Crystal; Space group; System; Method; Remark; Workfunction [eV]
NiSiZr (11-20); P63mc; thickness t = 6.0 Å; HSE; doubtful: the cells may differ in a second way, such as a distortion that only some of them made, so their differences needn't come from the stated change; 4.29
B2Fe2N3Y3 (100); I4/mmm; thickness t = 6.8 Å; GGA-PBEsol; -; 3.23
Al2GaRhSc3Sn2; -; thin (010)-oriented layer, approximately 12 Å in thickness, {10-10}-oriented in the parent hexagonal frame, zirconium in place of the outermost scandium; HSE; -; 3.78
Ga2Pt2Zn (100); P4/mbm; thickness t = 3.5 Å; HSE; doubtful; 4.40
FeNi8Pt2; -; thin (100)-oriented layer, thickness: approx. 12 Å, indexing: ordered cell; AM05; -; 4.54
BaP2RhRu (100); I-4m2; thickness t = 5.9 Å; r²SCAN; -; 3.90
AgGe2Hf (100); P4/nmm; thickness t = 3.8 Å; r²SCAN; -; 4.61
AsPd4 (101); P-421c; thickness t = 7.6 Å; GGA-PBEsol; -; 4.65
AuLa2Si2Zn (11-20); P-6m2; thickness t = 8.5 Å; GGA-PBEsol; -; 3.65
La2MgY (110); P4mm; thickness t = 5.2 Å; HISS; -; 2.79
Al3IrLa; -; thin (100)-oriented layer, thickness ~9 Å, Ga replacing the outermost Al atoms; GGA-PBEsol; -; 3.89
pyrite-type rhodium(IV) oxide (001); -; thickness t = 14.4 Å; HSE; -; 6.02
Ge2Si7C; R3m; (11-20) surface, 7.5 Å film; GGA-PBEsol; -; 4.53
RuSb2Y6 (10-10); P-62m; thickness t = 21.1 Å; WC; -; 2.40
Ge2Sc7Te2 (010); Imm2; thickness t = 20.6 Å; r²SCAN; -; 3.75
Ag2InMg2; -; thin (100)-oriented layer, thickness: approx. 8 Å, indexing: ordered cell; SCAN+rVV10; -; 3.97
AuHfN; -; thin (010)-oriented layer, slab thickness of about 10 Å, indexed in the ordered cell, Au atoms nearest the surface replaced with Hg; HISS; doubtful; 3.89
LaPdAuAg; R3m; (11-20) surface, 11.5 Å film; HSE; -; 3.62
Al5CuIr4 (110); P4/mmm; thickness t = 6.3 Å; rev-vdW-DF2; -; 5.26
NbPd2Zr3; -; thin (110)-oriented layer, approx. thickness: 10 Å, orientation: {110} (parent cubic basis), substitution: Cu for outermost Pd; HISS; -; 4.05
NiRu2Sc3Sn3 (10-10); P-62m; thickness t = 19.2 Å; HSE; -; 4.00
CGaHfTa (11-20); P-3m1; thickness t = 7.9 Å; HSE12s; -; 3.43
AlMo (100); P4/nmm; thickness t = 4.8 Å; r2SCAN+SOC; -; 4.06
Ru2NiCuAl4; I4mm; (100) surface, 10.0 Å film; HSE12s; -; 4.92